Calculated properties

Calculations on a free-standing 0.61 nm thick (001) film of PdSi (Pnma) (8 atomic layers, both faces Si-terminated and cut 0.73 Å above the next Pd layer, 300 K, current along [100]) with PBEsol + non-self-consistent spin-orbit coupling on rescaled r2SCAN geometries (remark: not checked against measurements) yield a G<sub>ball</sub>/W (ΔE<sub>F</sub> = -0.2 eV) of 3.12 G₀/nm, a G<sub>ball</sub>/W (ΔE<sub>F</sub> = -0.1 eV) of 2.77 G₀/nm, a G<sub>ball</sub>/W (ΔE<sub>F</sub> = +0.1 eV) of 3.78 G₀/nm and a G<sub>ball</sub>/W (ΔE<sub>F</sub> = +0.2 eV) of 3.74 G₀/nm.